{"compound": "rhombohedral Hf1 O6 Sc2 Sr1", "space_group": "R32", "method": "DFT-r2SCAN", "theoretical minimum direct band gap [eV]": 3.537}
{"compound": "tetragonal Fe2 Sb4 Zr9", "space_group": "P4/mbm", "method": "DFT-PBE", "atomic volume [Å3/atom]": 21.4}